According to r2SCAN+D3(BJ), a Tl substitutional on Cd (site 5 of 5) in ordered Cd0.5Zn0.5S0.8Te0.2 (P1) (1 out of 10) has a calculated gap between filled and empty levels of 0.000 eV.
At the GGA-PBEsol level, Bi substituting for Sr in LiSrP (P-6m2) (1 in 8) shows a calculated gap between filled and empty levels of 0.000 eV.
At the GGA-PBEsol level, a N substitutional on O (site 2 of 4) in FeNbO4 (C2/m) (1 out of 24) (remark: not the ground state) shows a calculated gap between filled and empty levels of 0.109 eV.
According to HSE06, a Co substitutional on Pt in H4PtSr2 (I4/mmm) (1 out of 5) has a calculated gap between filled and empty levels of 0.000 eV, a net spin moment of the cell of 1 μB and a largest spin moment on one atom of 1.581 μB.